DFT results

Within PBEsol on HSE06 geometries, the B_Si–Al_Si pair in 4H-SiC [P63mc] (4H polytype, charge -1, spin 1/2, on the hexagonal site of Si and the quasi-cubic site of Si, about Cs symmetry, nucleus: C with 4 Si at 1.88 to 1.89 Å, 2.95 Å from the atom with the most spin) is found to have an isotropic ¹³C hyperfine coupling constant of 9.74 MHz, a ¹³C anisotropic hyperfine parameter b (A∥ = a + 2b) of 4.04 MHz and a Voronoi spin population of the atom of 0.038 electrons.